Simulation summary

With r2SCAN meta-GGA, we obtain for the H_O defect in wurtzite BeO in P6₃mc, hexagonal (charge -1, H relaxed off the site, like an interstitial beside a vacancy) an on-site force constant of H along the softest direction of 7.8 eV/Å², an intermediate principal value of the onsite force-constant tensor Φii of the hydrogen atom of 10.0 eV/Å² and a maximum principal value of the onsite force-constant tensor Φii of the hydrogen atom of 20.5 eV/Å².

With optB88-vdW//rev-vdW-DF2, we obtain for the BH₂F/Ru(0001) adsorption system (remark: the same calculation in rev-vdW-DF2 missed its lab check on binding energies; a bond is so stretched that an adsorbate may be little more than its pieces) an adsorption Gibbs free energy ΔG_ads(T, p) at T = 200 °C and p = 10 Pa, harmonic approximation of -0.91 eV, an adsorption Gibbs free energy ΔG_ads(T, p) at T = 300 °C and p = 10 Pa, harmonic approximation of -0.67 eV and an adsorption Gibbs free energy ΔG_ads(T, p) at T = 400 °C and p = 10 Pa, harmonic approximation of -0.44 eV.

With transition-state theory on r2SCAN+rVV10, we obtain for the reaction Ru(EtCp)2 → C14H17Ru* + H* (by C-H scission; Ru(EtCp)2 = bis(ethylcyclopentadienyl)ruthenium) at a full inhibitor layer of ethanol (bound by EtOH → C2H5O* + ½ H2; 5.9 per nm²), less one molecule per cell, on bare Mo(110) surface (1.54 nm² cell, gas at 10 Pa) (remark: not checked against measurements; assumes that the H is carried off; the reference layer relaxed to a lower form; with estimated vibrations) a log10 of the net rate per site in s⁻¹ at 150 °C, for this reaction in the absence of competing ones of -4.3, a log10 of the net rate per site in s⁻¹ at 250 °C, for this reaction in the absence of competing ones of -3.8 and a log10 of the net rate per site in s⁻¹ at 350 °C, for this reaction in the absence of competing ones of -3.4.

With transition-state theory on rev-vdW-DF2//r2SCAN+rVV10, we obtain for HfI4 adsorbed on a full inhibitor layer of butanethiol (bound by BuSH → C4H9* + S* + ½ H2; 2.7 per nm²) on bare W(110) (1.48 nm² cell, gas at 10 Pa) (remark: not checked against measurements; with estimated vibrations) a log10 of the equilibrium fractional coverage by the intact molecule at 250 °C, ignoring reactions of -9.0.

With ωB97M-V//ωB97X-D3(BJ), we obtain for the gas-phase ion-pair formation e⁻ + InMe(NMe2)2 → In(NMe2)2⁺ + CH3⁻ + e⁻ (remark: not checked against measurements; a ground state's spin is unsure) a thermochemical threshold at 0 K of 9.05 eV.

Calculations on the reaction ring-C6* → chain-C6* on Al/Sc-terminated Al3Sc(111) (chain-C6: a chain of bare carbon atoms, ring-C6: a ring of bare carbon atoms) with r2SCAN+rVV10//rev-vdW-DF2 (remark: the same calculation in rev-vdW-DF2 missed its lab check) yield an activation barrier relative to the adsorbed reactant of 1.44 eV.

Calculations on the protonolysis reaction WOF₄(g) + CH₃OH(g) → WO(CH₃O)F₃(g) + HF(g) with r2SCAN-D4//ωB97X-D3(BJ) (remark: the same calculation in ωB97M-V missed its lab check on activation energies; the saddle lies below the separated products) yield a Δ‡H at 298 K (singlet PES, referenced to separated reactants) of -11.0 kJ/mol.

With a collision-limit estimate on ωB97M-V//PBE0-D3(BJ), we obtain for the gas-phase reaction ZnMe(OMe) → Zn(OMe) + Me (remark: not checked against measurements) a log10 of the upper limit to the high-pressure-limit rate constant (s⁻¹) at 200 °C of -17.4, a log10 of the upper limit to the high-pressure-limit rate constant (s⁻¹) at 300 °C of -11.2 and a log10 of the upper limit to the high-pressure-limit rate constant (s⁻¹) at 400 °C of -6.9.

Calculations on the gas-phase reaction BH → B + H with a collision-limit estimate on r2SCAN-D4//PBE0-D3(BJ) (remark: not checked against measurements; the program warned about an electronic state) yield a log10 of the upper limit to the high-pressure-limit rate constant (s⁻¹) at 200 °C of -21.0, a log10 of the upper limit to the high-pressure-limit rate constant (s⁻¹) at 300 °C of -14.6 and a log10 of the upper limit to the high-pressure-limit rate constant (s⁻¹) at 400 °C of -10.1.

With HSE06 hybrid DFT, we obtain for the Au_Ga defect in CuAu-ordered AlGaAs₂ in P4̄m2, tetragonal (an ordered alloy) (remark: spin-orbit coupling matters here, and is left out; less sure for a partly filled d or f shell) a (0/+) defect level above the top of the valence band of 0.25 eV, a (0/+) defect level below the bottom of the conduction band of 1.59 eV, a (-/0) defect level above the top of the valence band of 0.54 eV, a (-/0) defect level below the bottom of the conduction band of 1.31 eV, a (2-/-) defect level above the top of the valence band of 0.97 eV and a (2-/-) defect level below the bottom of the conduction band of 0.88 eV.

Calculations on Gd-doped tetragonal (P42/nmc) HfO₂ with Gd on 6.25% of cation sites and compensating vacancies on 1.56% of O sites (clamped to the polar phase's (111) plane at -3% biaxial strain, in its own lowest orientation, one quasi-random Hf30Gd2O63 cell) with r2SCAN+rVV10 (remark: the tetragonal cell is distorted, and is tetragonal only on average) yield a unit-cell volume per cation site of 34.14 Å3 and an average in-plane normal stress, (σ1 + σ2)/2, tension positive of 0.0 GPa.

With B2GP-PLYP-D3(BJ)//ωB97X-D3(BJ), we obtain for the gas-phase dissociative electron attachment e⁻ + AsHBr2 → AsHBr⁻ + Br (remark: not checked against measurements) a thermochemical threshold at 0 K of 1.02 eV.

With r2SCAN+rVV10, we obtain for wurtzite ZnO alloyed with Na and Y at 8.33% and 8.33% of the cation sites, respectively (stress-free, one quasi-random Zn40Na4Y4O48 cell) (remark: not checked against measurements) a κ⊥ (static, perpendicular to c, fixed strain) of 9.14 and a low-frequency dielectric constant for E ∥ c, clamped cell of 11.32.

With r2SCAN+rVV10, we obtain for HfO₂ in the tetragonal P42/nmc structure with V replacing 3.12% of the cations and N replacing 1.56% of the anions (stress-free, one quasi-random Hf31VO63N cell) (remark: not checked against measurements; the tetragonal cell is distorted, and is tetragonal only on average) a shortest axis of the pseudocubic unit cell of 5.048 Å, an intermediate edge length of the pseudocubic cell of 5.068 Å and a pseudocubic long-axis length of 5.197 Å.

With r2SCAN on r2SCAN+rVV10 geometries, we obtain for one CH4 molecule in amorphous SiO₂ containing one OH for every six silicon atoms (simulated as Si₃₆O₇₅H₆) (at one cell's bottleneck, in a ring of 7 Si and 7 O atoms, centred 2.1 Å from the nearest atom of the undisturbed glass, closest contact H to O 2.04 Å) (remark: not checked against measurements; the glass is a bond-switching model; counted from a lower form of the glass; a lower path may be missing) a permeation activation energy EP (maximum along the most favorable pathway through the glass, measured from the free gas) of 1.99 eV and a diffusion energy barrier ΔE_diff (top of the easiest pathway through the glass, with the lowest-energy site as zero) of 2.00 eV.

Calculations on polar orthorhombic (Pca21) Hf0.5Zr0.5O2 with Mg on 6.25% of the cation sites and compensating vacancies on 3.12% of the O sites ((111) film at 0% biaxial strain, one quasi-random Hf15Zr15Mg2O62 cell, single domain, axis 1 the long one and 3 along the polarization as counted from fluorite) with DFT-LDA (remark: not checked against measurements) yield an elastic constant C11 of 361 GPa, an elastic constant C22 of 388 GPa, an elastic constant C33 of 391 GPa, an elastic constant C23 of 137 GPa, an elastic constant C13 of 122 GPa and an elastic constant C12 of 152 GPa.